Computed values

| compound | symmetry | system | functional | remark | result |
|---|---|---|---|---|---|
| BaMn2Sb2 | I4/mmm, #139 | - | r2SCAN+rVV10 | - | mass per unit volume 5.91 g/cm^3; signed distance to the hull of all other phases (positive above) -83 meV atom⁻¹; cohesive energy per atom 3.69 eV atom⁻¹ |
| PdPtRh2Te4 | P-3m1, #164 | - | r2SCAN+rVV10 | - | ΔHf -0.3 eV atom⁻¹ |
| KTlO2 | R-3m | - | AFQMC on the volume (with the RPA's size correction and r2SCAN+rVV10's curve) | - | equilibrium volume V0 from auxiliary-field QMC 15.55 Å^3/atom; bulk modulus from auxiliary-field quantum Monte Carlo 90 GPa |
| LiCeIr | Pnma, #62 | - | r²SCAN | - | maximum local moment m_max 0.37 μ_B; spontaneous magnetization 0.09 T; magnitude of the spin polarisation of the Fermi-level density of states 36 %; energy by which FM order is favored over the best competing order 1 meV per magnetic atom |
| Rb2SCl6 | Fm-3m, #225 | - | r2SCAN+rVV10 | - | volume per atom 26 Å^3/atom |
| Pr2NiTiO6 | P21/c | - | r²SCAN | 4f moments left out | magnetic moment 0.0 μ_B/atom |
| Y2Ni9Ga | Cmmm, #65 | - | r²SCAN | - | volume per atom 14 Å^3/atom |
| BaHfN2 | P4/nmm | gap: HSE06, wavelength: 450, thickness: 500 | r2SCAN with independent particles and HSE06's gap, at long wavelengths | - | long-wavelength refractive index (IPA) 2.49; Δn(ω→0) in the IPA 0.112 |